* monoclinic hafnium oxide (P2$_{1}$/c), substitutional Ru on the Hf site, charge -1, spin 1/2, about C1 symmetry, nucleus: O with 3 Hf at 2.12 to 2.24 Å and 1 Ru at 2.18 Å, 2.18 Å from the atom with the most spin: r²SCAN on HSE06 geometries ¹⁷O C$_{Q}$ -2.20 MHz, local spin population from Voronoi analysis 0.022 electrons
* HfZrO$_{4}$ (HZO) (Pc), substitutional Si on the Hf site, polar orthorhombic phase, Hf and Zr in alternate (001) planes, charge +1, spin 1/2, about C1 symmetry, nucleus: O with 1 Hf at 2.04 Å, 1 Zr at 2.14 Å and 1 O at 2.31 Å, with the most spin: r²SCAN on HSE06 geometries ¹⁷O C$_{Q}$ -10.9 MHz, local spin population from Voronoi analysis 0.669 electrons
* InGaZnO$_{4}$ (IGZO) (P2/m), pair made of F at an interstitial site and substitutional Al on the Ga site, Ga and Zn ordered in rows, charge +2, spin 3/2, about C1 symmetry, nucleus: O with 1 Ga at 1.91 Å and 2 Zn at 2.04 Å, 5.87 Å from the atom with the most spin: r²SCAN on HSE06 geometries ¹⁷O C$_{Q}$ -8.05 MHz, local spin population from Voronoi analysis 0.582 electrons
* HfSiO$_{4}$ (hafnium silicate) (I4$_{1}$/amd), H at an interstitial site, charge 0, spin 1/2, about C2 symmetry, nucleus: O with 1 Si at 1.63 Å and 2 Hf at 2.12 to 2.26 Å, 2.49 Å from the atom with the most spin, mean of 2 alike: r²SCAN on HSE06 geometries (remark: this charge is never the stable one; the sign means little, as η is near 1) ¹⁷O C$_{Q}$ -2.72 MHz